{"compound": "Cd2HgSeTe2", "space_group": "Cmc21", "system": "(010) surface, 3.9 Å film", "method": "HSE", "conduction band minimum below the vacuum level [eV]": 3.6}
{"compound": "cubic MnAl", "space_group": "Pm-3m, no. 221", "system": "Ti(Mn), 1 in 16", "method": "HSE", "remark": "doubtful", "total spin moment per cell [μB]": 57.48}
{"compound": "Sn3Ge4Si5", "space_group": "P1", "system": "neutral Si vacancy (next to 2 Ge, 1 Si and 1 Sn), 24-atom cell", "method": "rev-vdW-DF2", "density of states within about 0.4 eV of the Fermi energy [states/eV per atom]": 0.202}
{"compound": "(110)-oriented tetragonal TiTaMn surface", "space_group": "I4mm, no. 107", "system": "10.7 Å film", "method": "HISS", "computed energy band gap [eV]": 0.0}
{"compound": "La5P4S", "space_group": "C2/m", "system": "Se substituting for P (site 1 of 2), 1 in 12", "method": "r²SCAN", "ΔE_sub [eV]": -1.1}
{"compound": "BiB2O4F", "space_group": "P32", "system": "In substituting for B (next to 1 F and 3 O), 1 in 6", "method": "HSE", "mean distance between the dopant and its 4 nearest neighbours [Å]": 2.058, "change in cell volume per atom [%]": 12.20}
{"compound": "ErZn2", "space_group": "Imma", "method": "HSE", "magnetization M [Bohr magnetons per atom]": 1.0}
{"compound": "Ba2YOsO6", "space_group": "Fm-3m", "system": "(110) surface, 8.8 Å film", "method": "HSE", "remark": "not the ground state", "magnetization M [Bohr magnetons per atom]": 0.2}
{"compound": "Pd4NiAl5", "space_group": "P4/mmm", "method": "r2SCAN+rVV10", "formation energy from the elements [eV atom⁻¹]": -0.8}
{"compound": "monoclinic Ca2Au9Sn", "space_group": "C2/m, no. 12", "system": "Pd(Au) (6-fold site), 1 in 27", "method": "PET-OMAD-S (machine-learned potential)", "ΔE_sub [eV]": -0.3}
{"compound": "orthorhombic Fe2PdAl2B2", "space_group": "Cmmm, no. 65", "system": "neutral Fe(Al), 35-atom cell", "method": "GGA-PBEsol", "density of states within about 0.4 eV of the Fermi energy [states/eV per atom]": 0.516, "DOS spin polarization near EF [%]": -13.85, "total spin moment per cell [μB]": 13.11, "maximum spin magnetic moment on a single atom [μB]": 2.530}
{"compound": "(010)-oriented monoclinic Sr3Au4Al2 surface", "space_group": "C2/m, no. 12", "system": "9.1 Å film", "method": "GGA-PBEsol", "work function [eV]": 3.3}
{"compound": "(11-20)-oriented rhombohedral Y4CuZn2Ga surface", "space_group": "R-3m, no. 166", "system": "9.9 Å film", "method": "MACE-MPA-0 (machine-learned potential)", "E_surf [J m⁻²]": 1.0}
{"compound": "(110)-oriented cubic HfNH surface", "space_group": "F-43m, no. 216", "system": "5.2 Å film", "method": "sX-LDA", "conduction band minimum below the vacuum level [eV]": 3.6}
{"compound": "hexagonal Sc3Au2CuZn3", "space_group": "P-62m, no. 189", "method": "PET-OMat-S (machine-learned potential)", "remark": "doubtful: it relaxed to a cell whose proportions differ from the given one's by over 8%", "elastic tensor component C44 [GPa]": 53.72, "polycrystalline Poisson's ratio ν (Hill average)": 0.328, "longitudinal sound velocity vl (polycrystalline) [km/s]": 4.142, "speed of sound (shear waves, polycrystal) [km/s]": 2.097, "elastic Debye temperature θD [K]": 268.2}
{"compound": "TaPd5Zn4", "space_group": "P4/mmm", "system": "(110) surface, 4.0 Å film", "method": "HSE", "density of states within about 0.2 eV of the Fermi energy [states/eV per atom]": 0.426}